Calculated properties

According to DD-r²SCAN, interstitial Si in beta-Si3N4 (space group P63/m) (net spin 0 μB at charge +2 and 1 μB at charge +1) (remark: such values missed their lab check) has a reorganization energy in charge state +2, from the optimized geometry of charge state +1 of 0.81 eV, a Huang–Rhys factor S for relaxation in charge state +2 from the geometry of charge state +1 of 16, a ħΩ (charge +2, +2/+1 configuration coordinate) of 42 meV, a reorganization energy in charge state +1, from the optimized geometry of charge state +2 of 0.73 eV, a Huang–Rhys factor S for relaxation in charge state +1 from the geometry of charge state +2 of 24 and a ħΩ (charge +1, +2/+1 configuration coordinate) of 23 meV.